Computed values

Formula, Space group, Case, Method, Remark, Result
Hf2P, No. 189, biaxially strained by -3% in the (0001) plane, MS2, doubtful, "near-Fermi-level density of states (DOS, window half-width ≈ 0.2 eV) 0.447 states/eV per atom"
Ta2CrC3, No. 71, -, RPBE, -, "near-Fermi-level density of states (DOS, window half-width ≈ 0.2 eV) 0.299 states/eV per atom; near-EF spin polarization 7.93 %; largest local magnetic moment (spin contribution) 2.212 Bohr magnetons"
Ta2TiN3, P-6m2, at 4 GPa, rSCAN, -, "near-Fermi-level density of states (DOS, window half-width ≈ 0.2 eV) 0.391 states/eV per atom"
CoCu2Al6, No. 139, under 3 GPa pressure, PBE, -, "near-Fermi-level density of states (DOS, window half-width ≈ 0.2 eV) 0.403 states/eV per atom"